Formula, Space group, System, Theory, Remark, Result
grain-boundary diffusion of Ti along the (10-13)[1-210] symmetric tilt boundary of hcp Ru, -, -, DFT-PBEsol, the same calculation in r2SCAN missed its lab check, Ti_Ru–V_Ru pair migration barrier along [1-210] 1.40 eV; Ti_Ru–V_Ru pair migration barrier along [30-3-2] 3.10 eV
cubic RuSi, Pm-3m, "I_i, kick-out configuration with I on the Si site, in equilibrium with 1 bar I2, provided no compound precipitates", r2SCAN+rVV10 on rescaled r2SCAN geometries, "not checked against measurements; the small cell strains the interstitial, raising its energy", log₁₀ solubility of I (I/host atomic ratio) at 100 °C -171.6; log₁₀ solubility of I (I/host atomic ratio) at 400 °C -96.9; log₁₀ solubility of I (I/host atomic ratio) at 800 °C -62.2
cubic Ga3AlP4, P-43m, "Bi_P, ordered phase of the alloy, optimal growth conditions for incorporation, chemical potentials of -0.05 eV (Bi) and -1.05 eV (P) relative to their elemental references", r2SCAN with HSE06 band edges, the defect may not keep this charge in a larger cell; not checked against measurements, formation energy at the VBM for charge state +2 1.68 eV; formation energy at the VBM for charge state +1 1.29 eV
hydroxylated anatase TiO2(001) slab with 4.7 terminally bound OH per nm² of surface, -, "Ti atom (in C4H13N2OTi; bonded to O and 2 N, and to O of the surface) of the adsorbed product of the step O-Ti(NMe2)3* + OH → O-Ti(NMe2)2(OH)* + NMe2 (earlier: Ti(NMe2)4 binds at O-H and loses NMe2 as HNMe2), at a coverage of 0.78/nm²", HSE06 ΔSCF on r2SCAN+rVV10 geometries, not checked against measurements; the real surface's full reconstruction is left out; the product may have lower forms; less sure for a transition metal in a compound, core-level Ti 2p3/2 binding-energy shift (relative to Ti bonded to 4 N in gaseous Ti(NMe2)4) 0.90 eV
bare GaAs (110) substrate, -, "Si atom (in Cl3Si; bonded to 3 Cl, and to As of the surface) of the adsorbed product of the step Si2Cl6 → SiCl3* + SiCl3* (SiCl3 = trichlorosilyl), at a coverage of 0.74/nm²", PBEsol ΔSCF on r2SCAN+rVV10 geometries, not checked against measurements; the product may have lower forms, chemical shift ΔEb of the silicon 2p3/2 binding energy relative to silicon bonded to 3 chlorine atoms and to silicon in Si2Cl6 vapour -1.47 eV
α-cristobalite SiO2(101) with 4.9 single silanols per nm², -, "band of the C-H stretch of CH3 bonded to N (mixed with the symmetric C-H stretch of CH3 bonded to N; the lower in wavenumber of 2 such; one mode per cell) at the reacting site after the step Hf-O-H* + Zr(NMe2)4 → Hf-O-Zr(NMe2)3* + HNMe2 (earlier: HfCl4 binds at O-H and loses Cl as HCl, then H2O replaces the grafted group's Cl with OH, releasing HCl (three times)), 1.6 nm² cell", r2SCAN+rVV10, not checked against measurements; the product may have lower forms, out-of-plane IR intensity per cell 25 km/mol
aqueous cleavage of the Si-P bond in Si(OH)3-PH2 (cluster model of phosphorus-doped silicon) by HF2⁻, -, "with 3 extra explicit water molecules and 1 M etchant, via an associative route", PBE0-D3(BJ)/SMD//B3LYP-D4, this method missed its lab check, "relative Gibbs energy of the post-reaction complex (25 °C, separated reactants as zero) -72.7 kJ mol⁻¹"
substitutional Sn on the Ta site in amorphous TaB2, -, arithmetic mean over sites, DFT-r2SCAN, not checked against measurements; a learned potential made the glass; only 2 sites gave a value; sites were chosen for an easy hop of the host's atom, binding energy to a neighboring Ta vacancy (positive = attractive) 0.72 eV
a 4-atom Ti cluster on monolayer MoS2, -, "lowest form found, unreacted with the surface", DFT-PBEsol, the same calculation in r2SCAN+rVV10 missed its lab check; the intact adatom is only metastable; rests on an intact structure that is metastable against reacting with the surface, binding energy per atom relative to isolated adatoms (positive = bound) 1.23 eV; energy to remove one atom from the cluster as an isolated adatom 0.77 eV
interstitial H near the HfO2/Ge(001) interface, -, "5.3 Å into the Ge from interface 2, lower (001) face of Ge against HfO2, bonded to 2 Ge at charge +1 and to 1 Ge at charge -1", DFT-r2SCAN, one site in one model; a metastable level in HSE06; the same calculation in HSE06 missed its lab check, "E(0/-1) − EV, with EV of Ge 0.11 eV"
O vacancy in amorphous In–Ga–Zn–O with a cation ratio In:Ga:Zn of 1:4:1, -, S5 (174-atom structural model), DD-PBE0 + transition-state theory with r2SCAN prefactors, a learned potential made the glass; not checked against measurements, "log D0 (base 10, D0 in cm²/s) from the Arrhenius relation D = D0 exp(-Ea/kT), q = +2, 100 to 400 °C -0.3"
HfZrO4, Pc, "nearest-neighbor Si_Hf–W_Hf pair, polar orthorhombic phase, Hf and Zr in alternate (001) planes, charge -1, spin 3/2, about C1 symmetry, nucleus: Zr with 7 O at 2.06 to 2.30 Å, 3.34 Å from the atom with the most spin", DFT-HSE06, hardly checked against measurements for such a metal; the isotropic part is numerically unsure by about 3 MHz; the isotropic part lacks core polarization, ⁹¹Zr hyperfine interaction tensor eigenvalue closest to zero -5.76 MHz; intermediate-magnitude principal value of the ⁹¹Zr hyperfine tensor -6.45 MHz; ⁹¹Zr principal hyperfine coupling constant of largest magnitude -6.72 MHz